First-principles data

Compound & Space group & Method & Theoretical electronic band gap [eV] \\
\hline
cerium thorium oxide (CeTh3O8) & C2/m & DFT-HSE06 & 3.55 \\
Sr3CuAsTe2 & P63/mmc & DD-r²SCANH with spin-orbit coupling & 1.56 \\
calcium niobium oxide (CaNb2O6) & P2_1/c & DFT-HSE06 & 4.74 \\
Y3O3(O2)2 & Cm & DFT-HSE06 & 1.61 \\